Calculated properties

1. carbon (C) (Fd-3m), gold at a substitutional site (AuC), q = +2, S = 1/2, approximately C_3v symmetry: PBEsol on HSE06 geometries net unpaired spin on all gold atoms combined 0.17 electrons, net unpaired spin on all carbon atoms combined 0.83 electrons
2. gallium zinc oxide (amorphous, 2 Ga per 1 Zn), Zn atom (bonded to 4 O at 1.90 to 2.03 Å), defect-free, melt-quenched sample 7: HSE06 on r2SCAN geometries (remark: such values missed their lab check; a learned potential made the glass) ⁶⁷Zn quadrupole coupling C_Q (eQV_zz/h) 24.6 MHz